{"formula": "aqueous cleavage of the Si-O bond of Si(OH)2-O in the ring Si(OH)2O(SiH2O)4 (a cluster model of SiO2) by two HF", "case": "associative reaction path, 1 M etchant as a preformed complex, 3 added explicit waters", "xc": "PBE0-D3(BJ)/SMD//B3LYP-D4", "remark": "this method missed its lab check; in ωB97M-V/SMD it lies below a neighboring minimum, so is no barrier from that side; a structure keeps a stray imaginary mode", "Gibbs free energy change from the isolated reactants to transition state 3 (silicon–oxygen bond scission) at 25 °C [kJ mol⁻¹]": 44.4}
{"formula": "clean TiN(100) surface", "case": "surface Ti atom (bonded to 5 N, and to N of the adsorbate; 0.1 Å below the adsorbate-free surface's top heavy atom) beside intact adsorbed MeNH2, surface concentration Γ = 0.86 nm⁻²", "xc": "r2SCAN ΔSCF on r2SCAN+rVV10 geometries", "remark": "its lab check passed, but had no case like this; its calibration, in a metal, may not carry over", "EB(Ti 2p3/2) (EF = 0, calibrated to one experimental line) [eV]": 454.88}
{"formula": "isolated W_ad on H:Si(100)-(2×1) (one Si–H bond per dimer atom)", "xc": "r2SCAN+rVV10", "remark": "this method missed its lab check on metal adatoms; the adatom is metastable, as it's lower once it enters or rearranges the surface; it lies within the top layers, so is no ordinary adatom; it has partly or wholly broken a bond of the surface", "adsorption energy relative to the free atom (negative = bound) [eV]": -3.713}
{"formula": "amorphous InGaZnO4 with 6.9 OH per nm²", "case": "C atom (bonded to 3 H and N; one of 6 alike) of intact adsorbed In(NMe2)3, coverage 0.86 per nm²", "xc": "r2SCAN on r2SCAN+rVV10 geometries", "remark": "one small patch, and a learned potential made the glass; the surface is metastable, as it has a lower form", "ground-state Bader charge of C [e]": 0.31, "Bader charge of C with the core hole (hole charge included) [e]": -0.78, "number of electrons gained by the adsorbate on core-hole formation from Bader analysis, which overestimates the charge transfer": 0.15, "initial-state ΔBE(C 1s) range across like atoms (max − min) [eV]": 0.50}
{"formula": "gas-phase ion-pair formation e⁻ + TeMe(SMe) → TeMe⁻ + SMe⁺ (rearranged) + e⁻", "xc": "CCSD(T)//ωB97X-D3(BJ)", "remark": "not checked against measurements", "thermochemical threshold at 0 K [eV]": 8.33}
{"formula": "CH₃OH(ads) → CH₃O(ads) + H(ads) on Ru(10-15) at a C₂H₅ precoverage of 5.9 nm⁻²", "case": "slab cell with a surface area of 1.35 nm²", "xc": "harmonic transition-state theory on r2SCAN+rVV10//rev-vdW-DF2", "remark": "the same calculation in rev-vdW-DF2 missed its lab check on clean surfaces' barriers; the layer has a lower arrangement that the search missed; the search may have missed a lower arrangement of the layer; any barrier to entering the layer is left out", "base-10 logarithm of the reaction probability per incident gas molecule at 300 °C, if not blocked by the layer": -2.5}
{"formula": "Cu diffusion along the coincidence interface of Ru(0001) with Si-terminated 3C-SiC(111)", "case": "4:3 lattice match, 30° rotation, strains of 1.4% and 1.4% in SiC", "xc": "RPBE", "remark": "the same calculation in r2SCAN missed its lab check; an idealized interface; metastable, as the host can rebuild around the defect", "total activation energy for diffusion along [2-1-10] [eV]": 3.19, "total activation energy for diffusion along [01-10] [eV]": 3.19, "activation energy difference relative to bulk diffusion, along the easiest direction [eV]": -1.24, "activation energy in the easiest direction minus the bulk value, plus the segregation energy [eV]": -1.93}
{"formula": "clean Ge(111)-2×2 with adatoms", "case": "reaction Sb(CH3)3(g) → Sb(CH3)2* + CH3* (dissociative adsorption; Sb(CH3)2 goes to the Ge adatom and CH3 to the Ge rest atom) at an adatom and the nearest rest atom (bare Ge and bare Ge), 1.66 nm² cell", "xc": "r2SCAN+rVV10", "remark": "not checked against measurements", "adsorption energy prior to reaction, negative for binding [eV]": -0.83, "overall reaction energy, from the separated reactants to the product [eV]": -1.64}
{"formula": "indium zinc oxide (amorphous, 2 In per 1 Zn)", "case": "O atom (bonded to 3 In and 1 Zn at 2.04 to 2.17 Å) (the higher in coupling of 2 such), quenched structure 5, no defects", "xc": "r²SCAN", "remark": "such values missed their lab check; a learned potential made the glass", "NQCC C_Q for ¹⁷O [MHz]": 3.51, "ηQ": 0.25}
{"formula": "a-GaF₃", "case": "ligand transfer F* + SiCl4 → Cl* + SiFCl3, which hands Cl to a top Ga atom (originally bonded to 5 F), 1.39 nm² slab cell", "xc": "rev-vdW-DF2//r2SCAN+rVV10", "remark": "not checked against measurements; one site of one small amorphous model", "pre-reaction adsorption energy, negative for a bound state [eV]": -0.43, "reaction energy ΔE = E(separated products) − E(separated reactants) [eV]": -0.86, "energy change from the separated reactants to the products as adsorbed, desorption not included [eV]": -1.21, "desorption energy of the volatile product [eV]": 0.35}
{"formula": "polar Pca2₁ Hf₀.₅Zr₀.₅O₂ containing Ho on 6.25% of cation sites together with compensating O-site vacancies on 1.56% of O sites", "case": "stress-free, one Hf₁₅Zr₁₅Ho₂O₆₃ SQS, homogeneous ferroelectric reversal, oxygen shifting across the cation planes via the Pbcm phase", "xc": "r2SCAN+rVV10", "mean anion displacement relative to the cations [Å]": 0.705, "effective charge of an anion over its travel [e]": -2.02}
{"formula": "amorphous mixed oxide of indium, gallium and zinc in the atomic proportions 1:4:1", "case": "Ga atom (bonded to 4 O; 3.60 Å from the defect) at interstitial H (charge -1; as H on metal; nearest metals Ga at 1.6 Å, Zn at 2.7 Å, Ga at 3.1 Å, Ga at 3.2 Å and Zn at 3.3 Å)", "xc": "HSE06 on r2SCAN geometries", "remark": "such values missed their lab check; a learned potential made the glass; usually not the lowest form at this charge; the sign means little, as η is near 1", "⁷¹Ga quadrupole coupling C_Q (eQV_zz/h) [MHz]": 13.3}
{"formula": "Zn_5 on clean InP(110)", "case": "minimum-energy configuration found, non-reacted with the surface", "xc": "r2SCAN+rVV10", "remark": "this method missed its lab check; the intact adatom is only metastable; the flat form isn't level", "energy gain per atom on clustering of isolated adatoms (positive if clustering is favourable) [eV]": 0.05, "binding energy of one atom to the rest of the adsorbed cluster, relative to an isolated adatom (positive if bound) [eV]": 0.24}
{"formula": "isolated slab of 10 cation layers cleaved from bulk rutile TiO₂ (P42/mnm) along the (001) plane", "case": "each face: 4 O sites substituted by 2 F per site, 2×2 cell, 84 Å²", "xc": "r2SCAN+rVV10", "remark": "not checked against measurements", "cation interlayer distance d_1,2, counted from the surface and averaged over the two sides of the slab [Å]": 1.280, "cation interlayer distance d_2,3, counted from the surface and averaged over the two sides of the slab [Å]": 1.652, "cation interlayer distance d_3,4, counted from the surface and averaged over the two sides of the slab [Å]": 1.331, "cation interlayer distance d_4,5, counted from the surface and averaged over the two sides of the slab [Å]": 1.617, "cation interlayer distance d_5,6, counted from the surface and averaged over the two sides of the slab [Å]": 1.341}
{"formula": "Pt", "sg": "Fm-3m", "case": "S trapped at a vacancy, S next to 8 Pt", "xc": "r2SCAN+rVV10 on rescaled r2SCAN geometries", "remark": "not checked against measurements; run without spin, though r2SCAN would give the crystal moments; the small cell strains the interstitial, raising its energy", "binding energy Eb between the vacancy and the S interstitial (zero-point vibrations omitted, positive if binding is favourable) [eV]": 2.13, "vacancy trap binding energy for the sulfur interstitial (attraction positive, r2SCAN ZPVE included) [eV]": 2.18}
{"formula": "hydroxylated bixbyite Y2O3(111), with 3.1 bridging OH per nm²", "case": "reacted HfCl4 (split into Cl3Hf (on O and Y) and Cl (on Y)), coverage 0.52 per nm²", "xc": "r2SCAN on r2SCAN+rVV10 geometries", "remark": "other products may be lower", "vacuum level with the adsorbate relative to that of the adsorbate-free surface [eV]": 1.46}